First-principles data

La2YSb2 in P4/mbm / OFR2 / density of states within about 0.4 eV of the Fermi level 0.889 states/eV per atom
PrNiON in Pmmm / DFT (r2SCAN) / density of states within about 0.4 eV of the Fermi level 0.910 states/eV per atom / spin polarisation near the Fermi level 69.57 % / largest spin moment on one atom 1.650 μB